Formula	Space group	Functional	Result
Al7P2As3Bi2	R3m	SevenNet-l3i5 (machine-learned potential)	second-order elastic constant C44 20.25 GPa; Poisson's ratio νH in the Hill approximation 0.316; polycrystalline longitudinal sound velocity 4.572 km s⁻¹; transverse elastic wave velocity in the polycrystal 2.371 km s⁻¹; Debye temperature from elastic constants 269.7 K
Sc2NiGa3	P3m1	MACE-MPA-0 (machine-learned potential)	second-order elastic constant C44 59.12 GPa; Poisson's ratio νH in the Hill approximation 0.253; polycrystalline longitudinal sound velocity 5.069 km s⁻¹; transverse elastic wave velocity in the polycrystal 2.916 km s⁻¹; Debye temperature from elastic constants 374.3 K
tetragonal Hg₅S₂SeTe₂	I-4m2	DFT-PBEsol	second-order elastic constant C44 18.87 GPa; polycrystalline longitudinal sound velocity 2.945 km s⁻¹; transverse elastic wave velocity in the polycrystal 1.322 km s⁻¹; Debye temperature from elastic constants 143.6 K
LiAlC	F-43m	WC	second-order elastic constant C44 113.0 GPa; Poisson's ratio νH in the Hill approximation 0.120; polycrystalline longitudinal sound velocity 11.00 km s⁻¹; transverse elastic wave velocity in the polycrystal 7.228 km s⁻¹; Debye temperature from elastic constants 1098 K